First-principles data

CH₃NC(CH₂)NCH₂(ads) on Ru(10-11) by rev-vdW-DF2 → shortest adsorbate-to-substrate C–Ru bond distance 2.17 angstrom, shortest adsorbate-to-substrate N–Ru bond distance 2.05 angstrom, r_max(C–N), adsorbate-internal bonds 1.47 angstrom, length of the C–C bond in the adsorbed state 1.45 angstrom